compound; symmetry; system; method; result; expt.
SrLaIr₄Ge₄; Cmmm; -; r²SCAN; Debye temperature from elastic constants 328.8 K; -
K2FeGeTe4; I-42m; +0.5% uniaxial strain along [001]; M06-SX; calculated bandgap 1.17 eV; -
In₂GaAlP₄; P3m1; at 6 GPa; DD-r2SCANH; calculated bandgap 1.92 eV; Al0.25Ga0.25In0.5P (alloy, F-43m) at ambient pressure: band gap = 2.25 eV (disordered alloy, at direct-indirect crossover composition)
YTeI; P4/nmm; -; r²SCAN; directionally averaged hole effective mass (harmonic mean) 0.396 mₑ; -